* single quintuple layer of In2SeTe2 in the α-In2Se3 type with Se-In-Te-In-Te atomic sheets from the bottom, polar AbBaC arrangement on the lattice of the polar form, which has its tetrahedrally coordinated metal below: DFT (LDA) (remark: not checked against measurements; rough, as the gap is nearly or fully closed; the gap closes away from the polar form, so it's sensitive to the k-mesh) relative energy (polar phase set to zero) 7.99 meV per 5-atom cell
* α-In2Se3-type GaInSe3 monolayer ordered Se-Ga-Se-In-Se upward, polar AbBaC arrangement at its own equilibrium lattice, where the polar form has its tetrahedrally coordinated metal below: r2SCAN+rVV10 (remark: not checked against measurements) relative energy (polar phase set to zero) 5.85 meV per 5-atom cell